DFT results

Formula	Space group	Case	Functional	Remark	Result
anatase (titanium dioxide)	-	Fe-on-Ti substitution	r2SCAN	-	net atomic charge of Fe from Bader analysis, defect charge state +1 2.02 e; net atomic charge of Fe from Bader analysis, defect charge state 0 2.00 e; net atomic charge of Fe from Bader analysis, defect charge state -1 1.92 e; net atomic charge of Fe from Bader analysis, defect charge state -2 1.74 e
indium antimonide	-	interstitial Fe	r2SCAN+rVV10	-	net atomic charge of Fe from Bader analysis, defect charge state +2 0.58 e; net atomic charge of Fe from Bader analysis, defect charge state +1 0.36 e
3C-SiC	F-43m	Fe on C's site	r2SCAN	-	net atomic charge of Fe from Bader analysis, defect charge state +3 0.03 e; net atomic charge of Fe from Bader analysis, defect charge state +2 -0.55 e; net atomic charge of Fe from Bader analysis, defect charge state +1 -0.81 e; net atomic charge of Fe from Bader analysis, defect charge state 0 -1.15 e
YAl3N4 (yttrium aluminum nitride)	Cm	Fe-on-Al substitution, an ordered alloy, on the 2a site with 4 N neighbours at a mean 1.96 Å	r2SCAN	-	net atomic charge of Fe from Bader analysis, defect charge state +3 1.48 e; net atomic charge of Fe from Bader analysis, defect charge state +2 1.48 e; net atomic charge of Fe from Bader analysis, defect charge state +1 1.46 e; net atomic charge of Fe from Bader analysis, defect charge state 0 1.44 e; net atomic charge of Fe from Bader analysis, defect charge state -1 1.07 e
c-boron phosphide	-	Fe-on-B substitution	r2SCAN	-	net atomic charge of Fe from Bader analysis, defect charge state +1 0.32 e; net atomic charge of Fe from Bader analysis, defect charge state 0 0.30 e
monoclinic gallium oxide	-	Fe-on-Ga substitution, on the 4i site with 6 O neighbours at a mean 2.00 Å	r2SCAN	-	net atomic charge of Fe from Bader analysis, defect charge state +2 1.99 e; net atomic charge of Fe from Bader analysis, defect charge state 0 1.90 e; net atomic charge of Fe from Bader analysis, defect charge state -1 1.46 e
aluminum nitride	-	interstitial Fe	r2SCAN	-	net atomic charge of Fe from Bader analysis, defect charge state +3 1.00 e; net atomic charge of Fe from Bader analysis, defect charge state +2 0.68 e; net atomic charge of Fe from Bader analysis, defect charge state +1 0.36 e; net atomic charge of Fe from Bader analysis, defect charge state 0 -0.27 e; net atomic charge of Fe from Bader analysis, defect charge state -1 -0.91 e
cristobalite-like germanium diselenide	I-42d	Fe-on-Ge substitution	r2SCAN+rVV10	-	net atomic charge of Fe from Bader analysis, defect charge state +1 0.95 e; net atomic charge of Fe from Bader analysis, defect charge state 0 0.99 e; net atomic charge of Fe from Bader analysis, defect charge state -1 1.05 e; net atomic charge of Fe from Bader analysis, defect charge state -2 0.91 e
rhombohedral barium titanate	-	Fe-on-Ba substitution	r2SCAN	-	net atomic charge of Fe from Bader analysis, defect charge state +2 1.80 e; net atomic charge of Fe from Bader analysis, defect charge state +1 1.54 e; net atomic charge of Fe from Bader analysis, defect charge state 0 1.37 e
β-molybdenum disilicide	-	interstitial Fe	r2SCAN	may be far off, from a poor partition	net atomic charge of Fe from Bader analysis, defect charge state -1 -2.25 e; net atomic charge of Fe from Bader analysis, defect charge state -2 -2.35 e
hexagonal boron nitride	-	Fe-on-B substitution	r2SCAN+rVV10	-	net atomic charge of Fe from Bader analysis, defect charge state 0 1.50 e; net atomic charge of Fe from Bader analysis, defect charge state -1 1.22 e; net atomic charge of Fe from Bader analysis, defect charge state -2 1.00 e
alpha-aluminum fluoride	-	Fe-on-Al substitution	r2SCAN	-	net atomic charge of Fe from Bader analysis, defect charge state +2 2.30 e; net atomic charge of Fe from Bader analysis, defect charge state +1 2.26 e; net atomic charge of Fe from Bader analysis, defect charge state 0 2.15 e; net atomic charge of Fe from Bader analysis, defect charge state -1 1.61 e